[HSE] amorphous In3GaZn2O8 capped with amorphous HfO2, Zn atom (bonded to 3 O at 1.90 to 1.98 Å and 1 F at 1.99 Å; bonded to the added F; 1.4 Å into the amorphous In3GaZn2O8 from the interface) at an O vacancy with added F (charge +1; 0.6 Å into the amorphous In3GaZn2O8 from the interface) in a stack (remark: one small model of the interface; includes a wider rearrangement of the stack): Zn IAO charge (ground state) = 1.53 e
[HSE] amorphous InGaZn4O7 capped with amorphous Al2O3, Zn atom (bonded to 4 O at 1.90 to 2.16 Å and 1 Zn at 2.69 Å; 4.4 Å from the defect's centre; 4.4 Å into the amorphous InGaZn4O7 from the interface) at C on O's site with added H (charge +4; spin moment 1 μB; 1.6 Å into the amorphous InGaZn4O7 from the interface) in a stack (remark: one small model of the interface; includes a wider rearrangement of the stack; a lower structure may be missing): Zn IAO charge (ground state) = 1.49 e